DFT results

CaSn2Se3 (P-3m1) by r²SCAN+rVV10 -> modulus of rigidity (G) 31.7 GPa, E 79.7 GPa, Poisson ratio 0.26, mass per unit volume 5.29 g cm⁻³, K 54.8 GPa, universal anisotropy index A^U 1.6
C$_2$H$_6$MnO$_6$P$_2$ (P$\bar{1}$) by r²SCAN+rVV10 -> modulus of rigidity (G) 24.7 GPa, E 65.0 GPa, Poisson ratio 0.32, mass per unit volume 2.52 g cm⁻³, K 56.1 GPa, universal anisotropy index A^U 1.5
Au$_6$Mg$_8$Sc (R$\bar{3}$) by DFT (r2SCAN) -> modulus of rigidity (G) 31.3 GPa, E 82.6 GPa, Poisson ratio 0.32, mass per unit volume 7.80 g cm⁻³, K 75.6 GPa, universal anisotropy index A^U 0.19
Rh2PtSn (P4/mmm) by DFT (r2SCAN) -> modulus of rigidity (G) 94.5 GPa, E 249 GPa, Poisson ratio 0.32, mass per unit volume 13.9 g cm⁻³, K 224 GPa, universal anisotropy index A^U 0.48
BaSb$_3$ (C2/m) by r²SCAN+rVV10 -> modulus of rigidity (G) 20.7 GPa, E 51.2 GPa, Poisson ratio 0.24, mass per unit volume 6.00 g cm⁻³, K 32.3 GPa, universal anisotropy index A^U 0.35
FeCrW (Imma) by DFT (r2SCAN) -> modulus of rigidity (G) 112 GPa, E 290 GPa, Poisson ratio 0.29, mass per unit volume 12.7 g cm⁻³, K 230 GPa, universal anisotropy index A^U 0.22
CrScB$_4$ (Pbam) by DFT (r2SCAN) -> modulus of rigidity (G) 215 GPa, E 485 GPa, Poisson ratio 0.13, mass per unit volume 4.32 g cm⁻³, K 216 GPa, universal anisotropy index A^U 0.08
IrRhSr$_2$ (Amm2) by DFT (r2SCAN) -> modulus of rigidity (G) 24.0 GPa, E 63.3 GPa, Poisson ratio 0.32, mass per unit volume 7.05 g cm⁻³, K 54.2 GPa, universal anisotropy index A^U 1.2